Simulation summary

crystal  system  functional  remark  result
CH2* → CH* + H* on Ir(111) precovered with 5.8 I/nm²  slab area 1.03 × 10⁻¹⁴ cm² per cell  harmonic transition-state theory on rev-vdW-DF2  this method missed its lab check on clean surfaces' barriers; an adsorbed state may be short-lived; the saddle is mainly another motion than the bond's breaking  log10 of the forward rate coefficient in s⁻¹ at 200 °C 12.0; log10 of the forward rate coefficient in s⁻¹ at 300 °C 12.2; log10 of the forward rate coefficient in s⁻¹ at 400 °C 12.3
a-InGaZnO4 (low density, 5.53 g/cc)  Ga atom (neighbours O at 1.83, 1.92 and 1.92 Å; H at 1.53 Å; nearest metal Ga at 2.73 Å; 1.53 Å from the defect) at interstitial H (charge -1; as H on metal; nearest metals Ga at 1.5 Å, Ga at 2.5 Å, Zn at 2.8 Å, Ga at 3.3 Å and Ga at 3.4 Å)  r²SCAN  such values missed their lab check; a learned potential made the glass; usually not the lowest form at this charge; includes a lasting rearrangement of the glass  C_Q (e²qQ/h) of ⁷¹Ga 29.3 MHz; EFG tensor asymmetry 0.86